SnCaSSe in Pmm2, #25 / PET-MAD-S 1.6 (machine-learned potential) / formation energy from the elements -1.39 eV per atom
ordered Hf$_{0.5}$Ti$_{0.5}$GeO$_{4}$ in Cmmm, #65 / HSE06 hybrid DFT / calculated band gap 3.10 eV
AlNi$_{7}$ in I4/mmm, #139, biaxially strained by +1.5% in the (100) plane / HSE06 hybrid DFT / DOS near E$_{F}$ (about ±0.2 eV) 0.285 states/eV per atom / spin polarization around the Fermi energy -11.43 % / max. atomic spin moment m$_{s}$ 0.991 μB
Zn$_{2}$MgS$_{2}$Te in P3m1, #156 / GGA-PBEsol / C$_{13}$ 36.31 GPa / C$_{33}$ 102.9 GPa / C$_{44}$ 20.35 GPa / polycrystalline Poisson's ratio ν (Hill average) 0.320 / polycrystalline longitudinal sound velocity 4.688 km s⁻¹ / polycrystalline shear wave velocity 2.412 km s⁻¹